Computed values

ScTaO4 (Pmn21), (010) surface, 12.6 Å film | PBEsol | surface energy 0.9 J/m²
SrSiO3 (Pna21), (010) surface, 11.3 Å film | HSE06 | ionization energy 6.5 eV
Mg2La8In(001) surface (C2/m, monoclinic), 22.8 Å slab | r²SCAN | density of states within about 0.2 eV of the Fermi level 1.103 states/eV per atom
NbCo2Cu(110) surface (Fm-3m, cubic), 10.2 Å slab | HSE06 | density of states within about 0.2 eV of the Fermi level 0.465 states/eV per atom